We ran r2SCAN on Lu2Te3 (space group Fddd) and found that its bulk modulus B_0 is 36 GPa. We ran r2SCAN on layered lithium niobite (NM calculation) and found that its bulk modulus B_0 is 167 GPa. When orthorhombic tantalum platinum silicide (TaPtSi) (space group Pnma) is calculated with r2SCAN, the bulk modulus B_0 is 240 GPa. When C15 CuBe2 is calculated with PBE, the bulk modulus B_0 is 138 GPa. We ran r2SCAN on tetragonal barium magnesium fluoride (BaMg2F6) (space group P4/mmm) and found that its bulk modulus B_0 is 77 GPa. When orthorhombic lutetium cobalt carbide (LuCoC2) (space group Amm2) is calculated with r2SCAN, the bulk modulus B_0 is 189 GPa. We ran r2SCAN on monoclinic CoBO3 (space group C2/c) and found that its bulk modulus B_0 is 288 GPa. We ran r2SCAN on tetragonal lithium strontium nitride (LiSrN) (space group P42/mmc) and found that its bulk modulus B_0 is 58 GPa. We ran r2SCAN+U on monoclinic MnFeO3(OH) (space group P21) and found that its bulk modulus B_0 is 179 GPa. We ran r2SCAN on heterogenite (cobalt oxyhydroxide) (space group R-3m) and found that its bulk modulus B_0 is 236 GPa. We ran r2SCAN+U on rhombohedral nickel manganese chromium oxide (NiMnCr2O6) (space group R3) and found that its bulk modulus B_0 is 224 GPa. When orthorhombic cesium copper oxide (CsCuO2) (space group Cmcm) is calculated with r2SCAN+rVV10, the bulk modulus B_0 is 38 GPa. When cubic intermetallic VMo3 (space group Fm-3m) is calculated with r2SCAN, the bulk modulus B_0 is 258 GPa. We ran r2SCAN on LuAu2Al (space group Fm-3m) and found that its bulk modulus B_0 is 121 GPa. We ran r2SCAN+rVV10 on Si2NF5 (space group P21) and found that its bulk modulus B_0 is 26 GPa. When C14 CaMg2 is calculated with PBE, the bulk modulus B_0 is 30 GPa. In the lab, CaMg2 (P63/mmc) shows a bulk modulus of 28.9 GPa. We ran r2SCAN on ullmannite-type BiIrSe and found that its bulk modulus B_0 is 128 GPa. We ran r2SCAN+rVV10 on trigonal Al3SbO6 (space group P-3) and found that its bulk modulus B_0 is 73 GPa. We ran r2SCAN+rVV10 on BaSiO2Cl2 (space group P63/mmc) and found that its bulk modulus B_0 is 37 GPa. We ran r2SCAN on CoAlSi (space group I4/mmm) and found that its bulk modulus B_0 is 162 GPa. When tetragonal intermetallic RhPdBi4 (space group P4/mmm) is calculated with r2SCAN, the bulk modulus B_0 is 52 GPa. We ran PBE on orthorhombic sodium hydroxide (space group Cmc21) and found that its bulk modulus B_0 is 27 GPa. When rhombohedral lutetium lead telluride (Lu2PbTe) (space group R-3m) (NM calculation) is calculated with r2SCAN, the bulk modulus B_0 is 57 GPa. When hexagonal intermetallic ScZn2 (space group P6/mmm) is calculated with PBE, the bulk modulus B_0 is 78 GPa.